Calculated properties

r2SCAN meta-GGA gives a silicon dopant on a bismuth site in rhombohedral Na2InBiI6 (R3) (1 in 4) a lattice constant a of 7.986 Å, a lattice constant c of 22.13 Å, a mean distance from the doped site to its 6 nearest neighbours of 2.899 Å and a change in volume per atom of -3.114 %.
r2SCAN meta-GGA gives B2 BaTe a lattice constant a of 4.242 Å.
DFT (PBEsol) predicts that an antimony dopant on a tellurium site (4-fold site) in monoclinic AuInTe2 (P2_1) (1 in 16) has a lattice constant a of 6.539 Å, a lattice constant b of 4.460 Å, a lattice constant c of 7.768 Å, a mean distance from the doped site to its 4 nearest neighbours of 2.804 Å and a change in volume per atom of -0.704 %.
DFT (PBEsol) predicts that a lanthanum dopant on a strontium site (9-fold site) in orthorhombic Sr5MgZn2 (Fmmm) (1 in 20) has a lattice constant a of 12.13 Å, a lattice constant b of 12.27 Å, a lattice constant c of 15.55 Å, a mean distance from the doped site to its 9 nearest neighbours of 3.585 Å and a change in volume per atom of -1.185 %.
r2SCAN meta-GGA predicts that In3Ga5P7As (Pmm2) has a lattice constant a of 3.980 Å, a lattice constant b of 3.986 Å and a lattice constant c of 22.72 Å.
r2SCAN meta-GGA predicts that Ir substituting for Bi in MgBi2O6 (P42/mnm) (1 in 8) has a lattice constant a of 4.808 Å, a lattice constant c of 9.733 Å, a mean distance from the doped site to its 6 nearest neighbours of 1.959 Å and a change in volume per atom of -1.714 %.
r2SCAN meta-GGA gives tetragonal TiTa (P4/nmm) a lattice constant a of 3.303 Å, a lattice constant c of 6.467 Å, a density of 10.77 g/cm³, a mean distance to the nearest neighbour of 2.820 Å and a shortest distance between two atoms of 2.812 Å.
r2SCAN meta-GGA gives tetragonal SrMg2InGe (I4mm) a lattice constant a of 4.578 Å and a lattice constant c of 12.16 Å.
r2SCAN meta-GGA gives Lu substituting for In in Pd3In (Pm-3m) (1 in 8) a lattice constant a of 4.005 Å, a mean distance from the doped site to its 12 nearest neighbours of 2.849 Å and a change in volume per atom of 0.455 %.
DFT (PBEsol) predicts that hexagonal Cr5Ge3C (P6_3/mcm) has a lattice constant a of 7.003 Å and a lattice constant c of 4.908 Å.
r2SCAN meta-GGA predicts that Sb substituting for Te (next to 6 Pb) in Pb2CdSeTe2 (P3m1) (1 in 8) has a lattice constant a of 4.411 Å, a lattice constant c of 10.81 Å, a mean distance from the doped site to its 6 nearest neighbours of 3.137 Å and a change in volume per atom of -0.852 %.
HSE06 hybrid DFT predicts that rhombohedral KYIn2Cl6 (R3) has a lattice constant a of 7.788 Å and a lattice constant c of 19.59 Å.
r2SCAN meta-GGA gives Ge substituting for Ga in SC16 GaAs (Pa-3) (12.5% Ge) a lattice constant a of 6.987 Å, a mean distance from the doped site to its 4 nearest neighbours of 2.553 Å and a change in volume per atom of 0.952 %.
r²SCAN+D3(BJ) gives GeSe2 (C2/m) a lattice constant a of 11.11 Å, a lattice constant b of 6.133 Å and a lattice constant c of 6.213 Å.
As measured, HfO2 (phase not stated) has a density of 10.108 g/cm³ (X-ray diffraction). r2SCAN meta-GGA gives cotunnite HfO2 (Pnma) a lattice constant a of 5.518 Å, a lattice constant b of 3.300 Å, a lattice constant c of 6.438 Å, a density of 11.93 g/cm³, a mean distance to the nearest neighbour of 2.128 Å and a mean distance from Hf to its 9 nearest neighbours of 2.253 Å.
r2SCAN meta-GGA gives a chromium dopant on a germanium site in A15 V3Ge (12.5% Cr) a lattice constant a of 4.726 Å, a mean distance from the doped site to its 12 nearest neighbours of 2.613 Å and a change in volume per atom of -0.609 %.